Calculated properties

Calculations on Pt₆CdAg₃ (space group Pm) (+2.25% biaxial strain in the (010) plane) with DFT-HSE06 (remark: doubtful) yield a strain energy E_s of 15.37 meV/atom.
With optB88-vdW, we obtain for c-BN (+2.4% uniaxial strain along [001]) a strain energy E_s of 7.490 meV/atom and a uniaxial normal stress (compression negative) of 17.42 GPa.
With SevenNet-0+D3(BJ) (machine-learned potential), we obtain for BiTeF (space group P3m1) (-0.8% uniaxial strain along [11-20]) (remark: doubtful: it relaxed to a cell whose proportions differ from the given one's by over 8%) a strain energy E_s of 0.142 meV/atom and a uniaxial normal stress (compression negative) of -0.229 GPa.
Calculations on Ga₇AlS₈ (space group P3m1) (+0.5% uniaxial strain along [11-20]) with r2SCAN+D3(BJ) yield a strain energy E_s of 0.189 meV/atom and a uniaxial normal stress (compression negative) of 0.560 GPa.
Calculations on Cs₂La₂SSe₃ (space group P3m1) (-0.75% biaxial strain in the (0001) plane) with PET-MAD-S 1.6 (machine-learned potential) yield a strain energy E_s of 0.899 meV/atom and a mean biaxial stress (tension positive) of -0.554 GPa.
Calculations on Hg₅Se₄Te (space group R3m) (-2.4% uniaxial strain along [0001]) with SevenNet-0 (machine-learned potential) yield a strain energy E_s of 1.927 meV/atom and a uniaxial normal stress (compression negative) of -0.789 GPa.
With PBEsol+D3(BJ), we obtain for Ga₃P₂As (space group P3m1) (-3% biaxial strain in the (0001) plane) a strain energy E_s of 23.73 meV/atom and a mean biaxial stress (tension positive) of -6.305 GPa.
With DFT (LDA), we obtain for BaMgAsBr (space group P4/nmm) (+2% biaxial strain in the (110) plane) a strain energy E_s of 5.067 meV/atom and a mean biaxial stress (tension positive) of 1.455 GPa.